1. a-InGaZnO$_{4}$ at a low density of 5.53 g/cm³, O atom (neighbours Ga at 1.86 Å (which has 3 O), Zn at 2.04 Å (5 O), Zn at 2.05 Å (4 O), Zn at 2.06 Å (5 O); 2.8 Å from the defect) at an O vacancy (charge +1; the missing O was bonded to 2 In and 1 Ga; nearest metals Ga at 1.8 Å, In at 2.4 Å, In at 3.0 Å, Zn at 3.1 Å and In at 3.4 Å): LAK on r2SCAN geometries (remark: not checked against measurements; a learned potential made the glass; it may ionize in a larger cell; this form is never the stable one in HSE06) ¹⁷O Fermi contact term -84.0 MHz, oxygen-17 principal hyperfine parameter A of smallest magnitude -71.0 MHz, principal ¹⁷O hyperfine coupling constant of intermediate magnitude -71.0 MHz, ¹⁷O hyperfine principal value (largest in magnitude) -109 MHz